Computed values

| formula | system | functional | remark | avg. tail tilt vs. surface normal [deg] |
|---|---|---|---|---|
| bare Nb(110) | ordered monolayer of the thiol C10H5F17S (R-SH → RS* + ½ H2, R = 1H,1H,2H,2H-perfluorodecyl), 3.72 molecules per nm², 2 per cell | rev-vdW-DF2 | this kind of calculation missed its lab check; such tilts were far too large | 28.5 |
| bare wurtzite ZnO(10-10) | ordered monolayer of the phosphonic acid C6H7O3P (R-PO(OH)2 → RPO3H* + H*, R = phenyl, H* on a surface anion), 2.39 molecules per nm², 2 per cell | rev-vdW-DF2 | this kind of calculation missed its lab check; such tilts were far too large; protons moved, so the layer isn't quite the equation's product | 43.5 |